Computed values

formula & system & theory & remark & result \\
\hline
P in place of one Mo atom 4.6 Å below the Mo(100) surface & - & r2SCAN+rVV10 on rescaled rev-vdW-DF2 geometries & the same calculation in rev-vdW-DF2 missed its lab check on pure metals & substitution energy (P taken from gaseous PH3 minus 3/2 H2, Mo returned to solid Mo) 0.34 eV \\
amorphous In-Ga-Zn-O (In:Ga:Zn = 2:2:1) & O atom (bonded to 2 In and 1 Ga; to 1 In, 1 Ga and 1 Zn without the defect; 3.09 Å from the defect) at interstitial H (charge -1; as a hydroxyl; nearest metals Zn at 2.5 Å, In at 2.7 Å, In at 2.8 Å, Ga at 2.9 Å and Zn at 2.9 Å) & HSE06 on r2SCAN geometries & such values missed their lab check; a learned potential made the glass; it may ionize in a larger cell; metals trap two of the electrons, and in HSE06 such forms are almost never as stable as charge +1; includes a lasting rearrangement of the glass; the sign means little, as η is near 1 & quadrupole coupling C_Q of ¹⁷O -3.47 MHz \\
germanium (100) surface in the 2×1 reconstruction with one bromine atom at each end of every dimer & etch step (*Ge)GeBr3 → *GeBr + GeBr2(g) (GeBr2 leaving; once the site has reacted with 2 Br2), cell area 1.28 nm² & HSE06-D3(BJ)//r2SCAN+rVV10 & r2SCAN+rVV10 missed its lab check on barriers; includes the strain of a crowded layer; may include the relief of strain in an etched pit; other bonds change too & reverse barrier (from the adsorbed products) 0.84 eV \\
a-InGaZnO$_{4}$ at a low density of 5.53 g/cm³ & H atom (neighbours Zn at 1.60 Å (which has 2 O), In at 2.01 Å (5 O); nearest O at 2.81 and 2.82 Å) at an O vacancy holding one H (charge 0; as H on metal; the missing O was bonded to 2 In, 1 Ga and 1 Zn; nearest metals Zn at 1.6 Å, In at 2.1 Å, In at 2.7 Å, Ga at 3.2 Å and Zn at 3.5 Å) & r²SCAN & not checked against measurements; a learned potential made the glass; this form is never the stable one in HSE06 & isotropic ¹H hyperfine coupling 205 MHz; principal ¹H hyperfine value (smallest in size) 200 MHz; principal ¹H hyperfine value (middle in size) 202 MHz; principal ¹H hyperfine value (largest in size) 214 MHz \\
Cu(111) with a quarter monolayer of N & - & r2SCAN+rVV10 & the added element's arrangement is assumed & d-band centre of top-layer Cu relative to the Fermi level -2.98 eV \\
wurtzite AlN co-doped with Ca (8.33% of cation sites) and Ti (8.33% of cation sites) & (0001) film, biaxial strain ε = +1%, one quasi-random cation arrangement in an Al$_{40}$Ca$_{4}$Ti$_{4}$N$_{48}$ cell & GGA-PBEsol & not checked against measurements & lattice constant a 3.219 Å; lattice constant c 4.976 Å \\
a-InZnO (In:Zn = 1:3) & O atom (bonded to 1 In and 3 Zn at 1.97 to 2.24 Å), quenched, defect-free, sample ID 4 & HSE06 on r2SCAN geometries & such values missed their lab check; a learned potential made the glass & quadrupole coupling C_Q of ¹⁷O 2.54 MHz \\
amorphous In-Ga-Zn-O (In:Ga:Zn = 3:2:1) & Ga atom (bonded to 5 O; to 4 O without the defect; 2.41 Å from the defect) at interstitial H (charge -1; as a hydroxyl; nearest metals Ga at 2.4 Å, In at 2.8 Å, In at 2.9 Å, In at 3.1 Å and Ga at 3.1 Å) & LAK on r2SCAN geometries & such values missed their lab check; a learned potential made the glass; metals trap two of the electrons, and in HSE06 such forms are almost never as stable as charge +1; includes a lasting rearrangement of the glass & quadrupole coupling C_Q of ⁷¹Ga -10.2 MHz \\